compound; system; theory; remark; result
the reaction NH2* + O* → NH* + OH* on Ir(211); -; harmonic transition-state theory on RPBE//rev-vdW-DF2; "the barrier may be too low, as DFT didn't follow the whole path; a much lower path may exist"; "log10 of the forward rate constant in s⁻¹ (200 °C, per site at unit coverages) -6.6; log10 of the forward rate constant in s⁻¹ (300 °C, per site at unit coverages) -3.3; log10 of the forward rate constant in s⁻¹ (400 °C, per site at unit coverages) -0.9; log10 of the backward rate constant in s⁻¹ (300 °C, per site at unit coverages) -0.5"
Rh(cod)Cp adsorbed on Rh(111) precovered with 5.7 NH per nm²; 1.57 nm² cell, cod: 1,5-cyclooctadiene; RPBE//rev-vdW-DF2; "the same calculation in rev-vdW-DF2 missed its lab check on clean surfaces; it binds differently on the clean surface"; change in adsorption energy from the clean surface (positive if weaker) 0.09 eV